BaNp$_6$F$_{25}$ (space group R$\bar{3}$m) by r2SCAN+U => plasma frequency 0.47 eV, rms Fermi velocity 0.57 ×10⁵ m/s, resistivity times mean free path 142 ×10⁻¹⁶ Ω m², lowest plasma frequency 0.31 eV, highest plasma frequency 0.68 eV, resistivity times mean free path along best axis 73.7 ×10⁻¹⁶ Ω m²
GaAm$_3$O$_6$ (space group Cmc2$_1$) by r2SCAN => effective density of valence states at 300 K 7.5e+19 per cm³, distance to the next valence band of its spin 0.12 eV, distance to the valence top of the other spin 2.83 eV
Sr6PdBi2 (space group P-62m) by r2SCAN+rVV10 => formation energy -0.72 eV per atom
TiBr3 (space group P-1) by r2SCAN+U+rVV10 => nearest neighbours (Ti–Br) 2.54 Å